| Crystal | Case | Method | Remark | Lowest removal energy found among the sites, with any ligands supplied by the surface [eV] |
|---|---|---|---|---|
| H-terminated Si(110) (one H per top Si atom) with 9.6 H per nm² replaced by Cl | removal of one surface atom as SiCl(g), 1.25 nm² surface cell | r²SCAN+rVV10 | not checked against measurements; an upper bound | 4.86 |